Computed values

Q: What does vdW-DF2 give for the neutral Si self-interstitial in monoclinic ordered Sr4.5Ca0.5Si3 (space group C2/m) (32-atom cell)?
A: The mean density of states in a window of roughly ±0.4 eV centred on EF is 0.545 states/eV per atom.

Task: estimate the r²SCAN result for In-site Re in 3R-copper indium oxide (1 in 7).
Answer: lattice constant a 3.313 Å, unit-cell edge length c 17.31 Å, mean distance between the dopant and its 6 nearest neighbours 2.047 Å and change in average atomic volume 0.269 %